Crystal; Symmetry; Case; Theory; Surface energy σ [J/m^2]
CePdP; P6₃/mmc; (112̄0) slab, 8.3 Å thick layer; PBEsol; 1.5